formula  space group  method  result
Ag3F7Mg  C2/m  HSE06  calculated E_g (direct) 1.61 eV
Na3Tl3MgCl8  R-3m  HSE06  calculated E_g (direct) 4.21 eV; calculated band gap in the presence of spin-orbit coupling 3.62 eV; calculated minimum direct band gap with spin-orbit coupling 4.01 eV
F12K2Rh3Tl  R-3m  HSE06  calculated E_g (direct) 2.90 eV; calculated band gap in the presence of spin-orbit coupling 2.76 eV; calculated minimum direct band gap with spin-orbit coupling 2.83 eV
BrCl4GaSn  C2/m  HSE06  calculated E_g (direct) 3.97 eV; calculated band gap in the presence of spin-orbit coupling 3.87 eV; calculated minimum direct band gap with spin-orbit coupling 3.93 eV
Bi2O21S6  P-1  HSE06  calculated E_g (direct) 6.06 eV; calculated band gap in the presence of spin-orbit coupling 4.85 eV; calculated minimum direct band gap with spin-orbit coupling 4.89 eV
AlSe3Y  Pm  r2SCAN+rVV10  calculated E_g (direct) 2.05 eV
F4PbRbTl  I4mm  HSE06  calculated E_g (direct) 4.46 eV; calculated band gap in the presence of spin-orbit coupling 4.20 eV; calculated minimum direct band gap with spin-orbit coupling 4.24 eV
ordered In0.5Ga0.5F2  C2/c  HSE06  calculated E_g (direct) 2.87 eV; calculated band gap in the presence of spin-orbit coupling 2.86 eV